{"compound": "CuNiSb", "space_group": "P4/nmm", "method": "PET-OMat-S (machine-learned potential)", "shear modulus (Hill average) [GPa]": 40.20, "Young's modulus (Hill average) [GPa]": 106.5, "elastic constant C11 [GPa]": 145.4, "elastic constant C12 [GPa]": 53.77, "elastic constant C13 [GPa]": 83.84, "elastic constant C33 [GPa]": 200.9}
{"compound": "MgGa₂SnAs₄", "space_group": "I-42m", "method": "PBE0", "shear modulus (Hill average) [GPa]": 34.05, "Young's modulus (Hill average) [GPa]": 86.51, "elastic constant C11 [GPa]": 91.79, "elastic constant C12 [GPa]": 47.12, "elastic constant C13 [GPa]": 47.24, "elastic constant C33 [GPa]": 98.01}
{"compound": "Cs2H2S", "space_group": "I4/mmm", "method": "DFT-PBEsol", "shear modulus (Hill average) [GPa]": 7.64, "Young's modulus (Hill average) [GPa]": 19.90, "elastic constant C11 [GPa]": 30.69, "elastic constant C12 [GPa]": 11.27, "elastic constant C13 [GPa]": 9.63}
{"compound": "La4AsTe3", "space_group": "Cmmm", "method": "PET-OMAD-S (machine-learned potential)", "shear modulus (Hill average) [GPa]": 21.26, "Young's modulus (Hill average) [GPa]": 56.98, "Poisson's ratio (Hill average)": 0.340, "longitudinal speed of sound in a polycrystal [km/s]": 3.635, "transverse speed of sound in a polycrystal [km/s]": 1.790, "elastic Debye temperature [K]": 189.1}
{"compound": "ordered Sn₀.₂Ge₀.₄Si₀.₄", "space_group": "Imm2", "method": "PET-MAD-S 1.6 (machine-learned potential)", "shear modulus (Hill average) [GPa]": 37.98, "Young's modulus (Hill average) [GPa]": 95.71, "Poisson's ratio (Hill average)": 0.260, "Vickers hardness (empirical estimate) [GPa]": 5.735, "longitudinal speed of sound in a polycrystal [km/s]": 5.140, "transverse speed of sound in a polycrystal [km/s]": 2.927}
{"compound": "WPt₂Ni", "space_group": "Pmmm", "method": "EAM (force field)", "shear modulus (Hill average) [GPa]": 51.66, "Young's modulus (Hill average) [GPa]": 143.2, "Poisson's ratio (Hill average)": 0.386, "longitudinal speed of sound in a polycrystal [km/s]": 3.936, "transverse speed of sound in a polycrystal [km/s]": 1.697, "elastic Debye temperature [K]": 233.3}
{"compound": "K₂GeSnBi₂", "space_group": "P3m1", "method": "DFT-HSE06", "shear modulus (Hill average) [GPa]": 13.79, "Young's modulus (Hill average) [GPa]": 34.41, "elastic constant C11 [GPa]": 48.31, "elastic constant C12 [GPa]": 15.97, "elastic constant C13 [GPa]": 11.84, "elastic constant C33 [GPa]": 33.21}
{"compound": "In₂Ga₂TiN₅", "space_group": "R3m", "method": "PET-OMat-S (machine-learned potential)", "shear modulus (Hill average) [GPa]": 63.30, "Young's modulus (Hill average) [GPa]": 165.2, "elastic constant C11 [GPa]": 242.1, "elastic constant C12 [GPa]": 89.65, "elastic constant C13 [GPa]": 84.88, "elastic constant C33 [GPa]": 268.6}
{"compound": "InGa₄Al₂As₇", "space_group": "R3m", "method": "DFT-PBEsol", "shear modulus (Hill average) [GPa]": 38.76, "Young's modulus (Hill average) [GPa]": 97.57, "elastic constant C11 [GPa]": 125.3, "elastic constant C12 [GPa]": 40.90, "elastic constant C13 [GPa]": 34.30}
{"compound": "CdMn₄Se₄Te", "space_group": "Cm", "method": "MACE-MPA-0 (machine-learned potential)", "remark": "not the ground state", "shear modulus (Hill average) [GPa]": 14.16, "Young's modulus (Hill average) [GPa]": 38.26, "Poisson's ratio (Hill average)": 0.351, "longitudinal speed of sound in a polycrystal [km/s]": 3.692, "transverse speed of sound in a polycrystal [km/s]": 1.770, "elastic Debye temperature [K]": 194.0}
{"compound": "MgSO4", "space_group": "Pmn21", "method": "DFT-PBEsol", "shear modulus (Hill average) [GPa]": 46.37, "Young's modulus (Hill average) [GPa]": 116.2, "energy relative to the Cmcm structure [meV/atom]": 28.26, "Poisson's ratio (Hill average)": 0.253, "longitudinal speed of sound in a polycrystal [km/s]": 6.709}
{"compound": "GdSbO4", "space_group": "P2/c", "method": "DFT-PBEsol", "shear modulus (Hill average) [GPa]": 71.20, "Young's modulus (Hill average) [GPa]": 180.5, "largest spin moment on one atom [μB]": 6.855, "Poisson's ratio (Hill average)": 0.268, "longitudinal speed of sound in a polycrystal [km/s]": 5.497, "transverse speed of sound in a polycrystal [km/s]": 3.096}
{"compound": "YZrSnC", "space_group": "P-3m1", "method": "PET-OMat-S (machine-learned potential)", "shear modulus (Hill average) [GPa]": 57.53, "Young's modulus (Hill average) [GPa]": 143.1, "elastic constant C11 [GPa]": 170.7, "elastic constant C12 [GPa]": 55.76, "elastic constant C13 [GPa]": 53.10, "elastic constant C33 [GPa]": 171.9}
{"compound": "Ta₂RuN", "space_group": "P-6m2", "method": "PET-OMat-S (machine-learned potential)", "shear modulus (Hill average) [GPa]": 88.66, "Young's modulus (Hill average) [GPa]": 238.7, "elastic constant C11 [GPa]": 402.1, "elastic constant C12 [GPa]": 165.3, "elastic constant C13 [GPa]": 162.3, "elastic constant C33 [GPa]": 565.3}
{"compound": "Rb₂OsO₂F₄", "space_group": "C2/m", "method": "DFT-PBEsol", "shear modulus (Hill average) [GPa]": 12.32, "Young's modulus (Hill average) [GPa]": 31.70, "Poisson's ratio (Hill average)": 0.286, "longitudinal speed of sound in a polycrystal [km/s]": 2.795, "transverse speed of sound in a polycrystal [km/s]": 1.529}
{"compound": "Ru₂Cu₃", "space_group": "I4/mmm", "method": "MACE-MPA-0 (machine-learned potential)", "shear modulus (Hill average) [GPa]": 58.09, "Young's modulus (Hill average) [GPa]": 157.4, "elastic constant C11 [GPa]": 252.3, "elastic constant C12 [GPa]": 162.9, "elastic constant C13 [GPa]": 148.7, "elastic constant C33 [GPa]": 214.2}
{"compound": "Rb₂KTlBr₄", "space_group": "P2/m", "method": "N12", "shear modulus (Hill average) [GPa]": 6.90, "Young's modulus (Hill average) [GPa]": 17.70, "Poisson's ratio (Hill average)": 0.282, "longitudinal speed of sound in a polycrystal [km/s]": 2.421, "transverse speed of sound in a polycrystal [km/s]": 1.333}
{"compound": "Mg4Pt3AuGa2", "space_group": "C2", "method": "PET-OMat-S (machine-learned potential)", "shear modulus (Hill average) [GPa]": 31.91, "Young's modulus (Hill average) [GPa]": 85.68, "highest zone-centre vibration of the computed cell [cm⁻¹]": 279.6, "energy of mixing from Mg2Pt2Ga and Mg2Au2Ga in the Immm structure [meV/atom]": 1.642, "Poisson's ratio (Hill average)": 0.343, "longitudinal speed of sound in a polycrystal [km/s]": 3.785}
{"compound": "RbKPtH2", "space_group": "R3m", "method": "DFT (LDA)", "shear modulus (Hill average) [GPa]": 6.33, "Young's modulus (Hill average) [GPa]": 17.05, "elastic constant C11 [GPa]": 27.08, "elastic constant C12 [GPa]": 16.23, "elastic constant C13 [GPa]": 11.77}
{"compound": "Cd2Mg4SOTe4", "space_group": "C2", "method": "SevenNet-0+D3(BJ) (machine-learned potential)", "shear modulus (Hill average) [GPa]": 11.02, "Young's modulus (Hill average) [GPa]": 30.56, "Poisson's ratio (Hill average)": 0.386, "longitudinal speed of sound in a polycrystal [km/s]": 3.670, "transverse speed of sound in a polycrystal [km/s]": 1.582, "elastic Debye temperature [K]": 175.9}
{"compound": "Hg₆S₅Te", "space_group": "P3m1", "method": "Stillinger-Weber (force field)", "shear modulus (Hill average) [GPa]": 20.81, "Young's modulus (Hill average) [GPa]": 56.26, "elastic constant C11 [GPa]": 91.08, "elastic constant C12 [GPa]": 50.61, "elastic constant C13 [GPa]": 46.83, "elastic constant C33 [GPa]": 98.28}
{"compound": "Ta3NbAs4S4", "space_group": "Pm", "method": "MACE-MPA-0 (machine-learned potential)", "shear modulus (Hill average) [GPa]": 44.50, "Young's modulus (Hill average) [GPa]": 118.6, "Poisson's ratio (Hill average)": 0.333, "longitudinal speed of sound in a polycrystal [km/s]": 4.626, "transverse speed of sound in a polycrystal [km/s]": 2.317, "elastic Debye temperature [K]": 296.6}
{"compound": "TiMoSi₃C₅", "space_group": "P3m1", "method": "PET-OMat-S (machine-learned potential)", "shear modulus (Hill average) [GPa]": 82.52, "Young's modulus (Hill average) [GPa]": 215.7, "elastic constant C11 [GPa]": 320.1, "elastic constant C12 [GPa]": 99.80, "elastic constant C13 [GPa]": 117.2, "elastic constant C33 [GPa]": 377.5}
{"compound": "CdHg₂ZnTe₂S₂", "space_group": "Cm", "method": "DFT-PBEsol", "shear modulus (Hill average) [GPa]": 16.91, "Young's modulus (Hill average) [GPa]": 45.71, "highest zone-centre vibration of the computed cell [cm⁻¹]": 276.8, "energy of mixing from CdHg2ZnTe4 and CdHg2ZnS4 in the Cm structure [meV/atom]": 48.02, "Poisson's ratio (Hill average)": 0.351, "longitudinal speed of sound in a polycrystal [km/s]": 3.316}
{"compound": "Ge3Sn2S5Se5", "space_group": "P3m1", "method": "rVV10", "shear modulus (Hill average) [GPa]": 16.19, "Young's modulus (Hill average) [GPa]": 42.28, "elastic constant C11 [GPa]": 99.05, "elastic constant C12 [GPa]": 38.46, "elastic constant C13 [GPa]": 20.94, "elastic constant C33 [GPa]": 30.83}
{"compound": "CsAuSe₂O₈", "space_group": "P-1", "method": "DFT-PBEsol", "shear modulus (Hill average) [GPa]": 6.96, "Young's modulus (Hill average) [GPa]": 17.05, "Poisson's ratio (Hill average)": 0.224, "longitudinal speed of sound in a polycrystal [km/s]": 2.026, "transverse speed of sound in a polycrystal [km/s]": 1.208}
{"compound": "Hg₃ZnSe₂Te₂", "space_group": "R3m", "method": "DFT-PBEsol", "shear modulus (Hill average) [GPa]": 15.83, "Young's modulus (Hill average) [GPa]": 42.78, "elastic constant C11 [GPa]": 73.06, "elastic constant C12 [GPa]": 36.79, "elastic constant C13 [GPa]": 33.11, "elastic constant C33 [GPa]": 80.66}
{"compound": "Pd₄Zn₂GaSn", "space_group": "P4/mmm", "method": "PET-OMAD-S (machine-learned potential)", "shear modulus (Hill average) [GPa]": 32.20, "Young's modulus (Hill average) [GPa]": 89.96, "elastic constant C11 [GPa]": 208.9, "elastic constant C12 [GPa]": 87.00, "elastic constant C13 [GPa]": 138.5, "elastic constant C33 [GPa]": 160.7}
{"compound": "Mg₆Rh₂Pd", "space_group": "P-3m1", "method": "MACE-MPA-0 (machine-learned potential)", "shear modulus (Hill average) [GPa]": 32.07, "Young's modulus (Hill average) [GPa]": 83.96, "elastic constant C11 [GPa]": 132.3, "elastic constant C12 [GPa]": 57.54, "elastic constant C13 [GPa]": 36.17, "elastic constant C33 [GPa]": 136.1}
{"compound": "Ta₇Al", "space_group": "Cmmm", "method": "DFT-PBEsol", "shear modulus (Hill average) [GPa]": 59.18, "Young's modulus (Hill average) [GPa]": 161.1, "Poisson's ratio (Hill average)": 0.361, "longitudinal speed of sound in a polycrystal [km/s]": 4.194, "transverse speed of sound in a polycrystal [km/s]": 1.956, "elastic Debye temperature [K]": 253.2}
{"compound": "Ba₃MgSe₄", "space_group": "Pm-3m", "method": "vdW-DF3-opt1", "shear modulus (Hill average) [GPa]": 23.48, "Young's modulus (Hill average) [GPa]": 59.61, "Poisson's ratio (Hill average)": 0.269, "longitudinal speed of sound in a polycrystal [km/s]": 3.952, "transverse speed of sound in a polycrystal [km/s]": 2.221, "elastic Debye temperature [K]": 229.9}
{"compound": "NaGeAs", "space_group": "P3m1", "method": "PET-OMat-S (machine-learned potential)", "shear modulus (Hill average) [GPa]": 17.74, "Young's modulus (Hill average) [GPa]": 44.96, "elastic constant C11 [GPa]": 77.16, "elastic constant C12 [GPa]": 20.05, "elastic constant C13 [GPa]": 14.99, "elastic constant C33 [GPa]": 45.42}